DFT results

compound	case	functional	remark	solute energy at the most stable free-surface site on either side of the fracture, relative to interstitial solution in bulk W (negative = segregates) [eV]
C segregated at the Σ9 (114)[1-10] symmetric tilt grain boundary in bcc W	one segregated atom for every 0.85 nm² of boundary	DFT (r2SCAN)	not checked against measurements	-3.19